Simulation summary

Calculations on BaCuSO (space group Pmmm) (ε_[001] = -1.5%, uniaxial) with HSE03+SOC yield a calculated band gap E_g of 0.00 eV.

Calculations on MgHfZrAg (space group P4mm) with vdW-DF-C09 yield a calculated band gap E_g of 0.00 eV.

Calculations on Na4ZnP2 (space group R-3m) with SOGGA yield a calculated band gap E_g of 0.88 eV.

Calculations on PtB (platinum monoboride) (space group Cmcm) (in the NiB lattice) with optB88-vdW yield a calculated band gap E_g of 0.00 eV.

Calculations on Cd₆S₂SeTe₃ (space group Cm) (-2% biaxial strain parallel to (001)) with GW (G₀W₀@r²SCAN) yield a calculated band gap E_g of 1.23 eV.

With r²SCANh, we obtain for C₃₄H₂₈N₄ (space group C2/m) a calculated band gap E_g of 1.55 eV.

Calculations on Ga₂Se₃S₂ (space group Cm) with RS-DDH yield a calculated band gap E_g of 2.68 eV.

Calculations on orthorhombic perovskite calcium zirconium trioxide (under uniaxial strain of +1.6% in the [010] direction, other dimensions fixed) with DFT-HSE06 yield a calculated band gap E_g of 5.59 eV.

With DFT (LDA), we obtain for HfSnPtSe₆ (space group P3m1) (remark: doubtful: the gap is so narrow that the bands may be crossed or inverted) a calculated band gap E_g of 0.12 eV.

Calculations on Sn₂Cd₆Se₆TeS (space group Imm2) with DFT-HSE06 yield a calculated band gap E_g of 0.00 eV.

Calculations on TiIrCuIn (space group F-43m) (+0.8% biaxial strain parallel to (111)) with DFT-PBEsol yield a calculated band gap E_g of 0.00 eV.

Calculations on LiTaTe2 (space group P63/mmc) with DFT-PBEsol yield a calculated band gap E_g of 0.56 eV.

Calculations on MgZn4S4Se (space group Imm2) with DFT-PBEsol yield a calculated band gap E_g of 1.93 eV.

With DFT-r2SCAN, we obtain for Ta₂Cr₃C₂N₃ (space group P3m1) ((0001)-plane biaxial strain: -2.25%, cell clamped out of plane) a calculated band gap E_g of 0.00 eV.

With evGW0@r²SCAN, we obtain for Ba3SnF2 (space group Cmcm) (at 1 GPa) a calculated band gap E_g of 1.43 eV.

With DFT-PBEsol, we obtain for WNb10 (space group C2/m) a calculated band gap E_g of 0.00 eV.

With HSE12s, we obtain for WC-type ZrSe a calculated band gap E_g of 0.00 eV.

With HSE06+D3, we obtain for C₄H₆S₂ (space group P2₁/c) a calculated band gap E_g of 2.75 eV.

Calculations on Ga₅As₂Sb₃ (space group I-4m2) (ε_[110] = +0.8%, uniaxial) with evGW0@r²SCAN yield a calculated band gap E_g of 0.92 eV.

Calculations on Ba₂LuWO₆ (space group P4/mmm) (ε_[100] = +2%, uniaxial) with DFT-PBEsol yield a calculated band gap E_g of 0.00 eV.

With rev-vdW-DF2, we obtain for HfZrSe2Te2 (space group P-3m1) (+1% biaxial strain in the (0001) plane) a calculated band gap E_g of 0.00 eV.

As measured, UFe2Ge2 (I4/mmm) has a band gap of 0 eV (ThCr2Si2 type, a metal, no gap). With DFT-r2SCAN, we obtain for UFe₂Ge₂ (space group I4/mmm) (remark: doubtful) a calculated band gap E_g of 0.00 eV.

Calculations on Mo₂V₂FeCoGa₂ (space group P-4m2) with DFT-PBEsol yield a calculated band gap E_g of 0.00 eV.

With HSE06+D3, we obtain for C₆H₉N₃Se₂ (space group P2₁) a calculated band gap E_g of 2.08 eV.